First-principles data

## NdTaO4 (space group I41/a), (001) surface
r2SCAN results
remark: 4f levels left out
ionization potential: 7.25 eV

## chalcopyrite MgSiAs2 (space group I-42d), (110) surface
r2SCAN results
ionization potential: 5.46 eV

## (001)-oriented yttrium oxytelluride surface (space group I4/mmm)
r2SCAN results
ionization potential: 6.16 eV

## (0001)-oriented AgSc(CO₃)₂ surface (space group R3̄)
r²SCAN+rVV10 results
ionization potential: 5.63 eV

## SiOS (space group C2), (001) surface
r²SCAN+rVV10 results
ionization potential: 6.58 eV

## (0001)-oriented BaSrMg₄N₄ surface (space group P3̄m1)
r2SCAN results
ionization potential: 1.55 eV

## (0001)-oriented Al₄V₇O₁₆ surface (space group R3̄m)
r2SCAN results
ionization potential: 4.13 eV

## (111)-oriented strontium nitrate surface (space group Pa3̄)
r2SCAN results
ionization potential: 7.96 eV